| Crystal | Case | Theory | Isotropic ¹¹B hyperfine coupling a [MHz] | Axial ¹¹B hyperfine coupling b (A∥ = a + 2b) [MHz] | Quadrupole coupling eQVzz/h of ¹¹B [MHz] | Net spin on the atom (in its Voronoi cell) [electrons] |
|---|---|---|---|---|---|---|
| c-BN | substitutional Ni impurity at the B site, charge 0, spin 3/2, about Td symmetry, nucleus: B with 4 N at 1.56 Å, 3.61 Å from the atom with the most spin, mean of 6 alike | PBEsol on HSE06 geometries | -0.14 | 0.45 | -0.05 | 0.000 |